{"formula": "Bi4Nb10TcTeO36", "sg": "P-1", "xc": "r²SCAN", "bulk modulus [GPa]": 103}
{"formula": "Bi3SbSe6", "sg": "Pmc21", "xc": "r²SCAN+rVV10", "bulk modulus [GPa]": 29}
{"formula": "Mo6Os7Ir2N3", "sg": "Cm", "xc": "r²SCAN", "bulk modulus [GPa]": 376}
{"formula": "Na3GaSiO5", "sg": "Pna21", "xc": "r²SCAN", "bulk modulus [GPa]": 74}
{"formula": "Sr2Cu(AsO4)2", "sg": "C2/m", "xc": "GGA-PBEsol", "bulk modulus [GPa]": 60}
{"formula": "Nb4FeGa", "sg": "P4/mcc", "xc": "r²SCAN", "bulk modulus [GPa]": 174}
{"formula": "alpha-HgS", "lab value": "bulk modulus = 19.4 GPa (α (cinnabar), 298 K)", "xc": "r²SCAN+rVV10", "bulk modulus [GPa]": 25}
{"formula": "NbNi4Cu4InGa6", "sg": "P-43m", "xc": "r²SCAN+rVV10", "bulk modulus [GPa]": 153}
{"formula": "CsLiSn2", "sg": "P63/mmc", "xc": "r²SCAN+rVV10", "bulk modulus [GPa]": 14}
{"formula": "Fe2O(PO4)", "sg": "C2/c", "xc": "r²SCAN+U", "bulk modulus [GPa]": 166}
{"formula": "Li2In5As3Te4", "sg": "I-4m2", "xc": "r²SCAN+rVV10", "bulk modulus [GPa]": 38}
{"formula": "CdZn2Sn3N6", "sg": "I-4", "xc": "r²SCAN+rVV10", "bulk modulus [GPa]": 149}